cubic Be₃ZnSe₄ [No. 215], Zn antisite on the Se site / r2SCAN with HSE06 band edges / (−/2−) level relative to the valence band maximum: 3.47 eV / (−/2−) level's depth below the conduction band minimum: 0.09 eV
K3(SeO4)F [I4/mcm], interstitial H / DD-RSH-CAM / (+/−) level relative to the valence band maximum: 6.31 eV / (+/−) level's depth below the conduction band minimum: 3.29 eV
rhombohedral CdMgO₂ [No. 160], Li substitutional on Cd / r2SCAN with HSE06 band edges (remark: further charges may be stable) / (0/−) level relative to the valence band maximum: 0.98 eV / (0/−) level's depth below the conduction band minimum: 1.19 eV
orthorhombic MgCaBaSbP [No. 36], Li substitutional on Ca / DFT-HSE06 (remark: further charges may be stable) / (0/−) level relative to the valence band maximum: 0.04 eV / (0/−) level's depth below the conduction band minimum: 1.26 eV
trigonal ScAgSe₂ [No. 164], Ag self-interstitial / r2SCAN with HSE06 band edges / (+/0) level relative to the valence band maximum: 1.50 eV / (+/0) level's depth below the conduction band minimum: 0.02 eV
γ-Mg₂GeO₄, F substitutional on O / DFT-HSE06 / (+/0) level relative to the valence band maximum: 4.10 eV / (+/0) level's depth below the conduction band minimum: 1.12 eV / (0/−) level relative to the valence band maximum: 4.61 eV / (0/−) level's depth below the conduction band minimum: 0.61 eV
tetragonal Al₂CaTe₄ [No. 125], Te self-interstitial / DFT-HSE06 / (2+/+) level relative to the valence band maximum: 1.16 eV / (2+/+) level's depth below the conduction band minimum: 0.82 eV / (+/0) level relative to the valence band maximum: 1.16 eV / (+/0) level's depth below the conduction band minimum: 0.82 eV / (0/−) level relative to the valence band maximum: 1.83 eV / (0/−) level's depth below the conduction band minimum: 0.15 eV
monoclinic ScSbSe₃ [No. 11], Zr substitutional on Sc / r2SCAN+rVV10 with HSE06 band edges / (+/0) level relative to the valence band maximum: 0.82 eV / (+/0) level's depth below the conduction band minimum: 0.31 eV / (0/−) level relative to the valence band maximum: 0.85 eV / (0/−) level's depth below the conduction band minimum: 0.28 eV / (−/2−) level relative to the valence band maximum: 0.88 eV / (−/2−) level's depth below the conduction band minimum: 0.25 eV
triclinic SrSi₇P₁₀ [No. 1], P self-interstitial / r2SCAN with HSE06 band edges (remark: further charges may be stable) / (3+/+) level relative to the valence band maximum: 0.73 eV / (3+/+) level's depth below the conduction band minimum: 0.63 eV / (+/0) level relative to the valence band maximum: 1.34 eV / (+/0) level's depth below the conduction band minimum: 0.02 eV
tetragonal CuSrSeF [No. 129], Br substitutional on Se / DFT-HSE06 / (+/−) level relative to the valence band maximum: 2.10 eV / (+/−) level's depth below the conduction band minimum: 0.38 eV
tetragonal V₂ZrCaO₈ [No. 119], O vacancy, Wyckoff site 8i, x = 0.32, y = 0, z = 0.06 / r2SCAN with HSE06 band edges (remark: further charges may be stable) / (2+/+) level relative to the valence band maximum: 3.04 eV / (2+/+) level's depth below the conduction band minimum: 0.95 eV / (+/0) level relative to the valence band maximum: 3.68 eV / (+/0) level's depth below the conduction band minimum: 0.30 eV
rhombohedral Al₇GaO₁₂ [No. 148], N substitutional on O, Wyckoff position 18f (0.0, 0.16, 0.25) / DFT-HSE06 / (0/−) level relative to the valence band maximum: 2.82 eV / (0/−) level's depth below the conduction band minimum: 4.63 eV
tetragonal Sn₂ZnMgAs₄ [No. 82], Al substitutional on Sn, 2d position, fractional coordinates 0, 0.5, 0.75 / DFT-HSE06 / (0/−) level relative to the valence band maximum: 0.02 eV / (0/−) level's depth below the conduction band minimum: 0.95 eV
monoclinic ZnGaInO₄ [No. 10], Mg-F pair (Mg(Zn)–Fᵢ), ordered alloy / DFT-HSE06 (remark: Mg_Zn–F_i can rearrange into a lower defect) / (0/−) level relative to the valence band maximum: 0.89 eV / (0/−) level's depth below the conduction band minimum: 2.09 eV
zircon-type HfSiO₄, Si-vacancy pair (Si(Hf)–V(Hf)) / DFT-r2SCAN / (0/−) level relative to the valence band maximum: 0.49 eV / (−/2−) level relative to the valence band maximum: 0.71 eV
rhombohedral YLa₃O₆ [No. 148], La vacancy / r2SCAN with HSE06 band edges / (2−/3−) level relative to the valence band maximum: 1.73 eV / (2−/3−) level's depth below the conduction band minimum: 3.65 eV